With rev-vdW-DF2, we obtain for additional N adatom on Ru(0001) already carrying 5.9 N atoms/nm² (1.02 nm² cell) (remark: this method missed its lab check on clean surfaces) a formation energy (against NH3(g) and H2(g)) of 0.69 eV and a change in adsorption energy from the clean surface (positive if weaker) of 1.06 eV.